DFT results

Q: What does r²SCAN ΔSCF on r²SCAN+rVV10 geometries give for a surface Al atom (bonded to F and 4 O, and to Cl of the adsorbate; 1.8 Å below the adsorbate-free surface's top heavy atom) beside intact adsorbed HCl on amorphous Al2O3 surface at a coverage of 7.2 F atoms per nm² (adsorption density 0.90 nm⁻²) (remark: its lab check passed, but had no case like this; one small patch, and a learned potential made the glass; the surface is metastable, as it has a lower form; a bond of the surface opens)?
A: The core-level Al 2p3/2 binding-energy shift (relative to the substrate's own line) is 0.75 eV, the initial-state part of the Al 2p3/2 shift (relative to the substrate's own line) is 0.64 eV and the final-state (screening) part of the Al 2p3/2 shift (relative to the substrate's own line) is 0.11 eV.